DFT results

InAl5Sb6 (P31m, trigonal)
functional: LDA
frequency of the lowest Γ-point optical mode (negative values denote imaginary frequencies): 40.86 cm-1

InGaAsBi (P3m1, trigonal)
functional: SevenNet-l3i5 (machine-learned potential)
frequency of the lowest Γ-point optical mode (negative values denote imaginary frequencies): 40.73 cm-1

BaSnTi2O6 (Amm2)
functional: WC
frequency of the lowest Γ-point optical mode (negative values denote imaginary frequencies): 68.60 cm-1

Cd4CsP3 (R-3m, rhombohedral)
functional: r2SCAN
frequency of the lowest Γ-point optical mode (negative values denote imaginary frequencies): 36.99 cm-1

SnPb3TeSe3 (Cm)
functional: PBE
frequency of the lowest Γ-point optical mode (negative values denote imaginary frequencies): 15.72 cm-1

Al3Ag (Pm-3m, cubic)
functional: MACE-MPA-0 (machine-learned potential)
frequency of the lowest Γ-point optical mode (negative values denote imaginary frequencies): 87.70 cm-1

Hf6GaSn (P-6m2)
functional: PET-OMat-S (machine-learned potential)
frequency of the lowest Γ-point optical mode (negative values denote imaginary frequencies): 50.58 cm-1

TiZrSn2O6 (Pmm2, orthorhombic)
functional: r2SCAN
frequency of the lowest Γ-point optical mode (negative values denote imaginary frequencies): -70.69 cm-1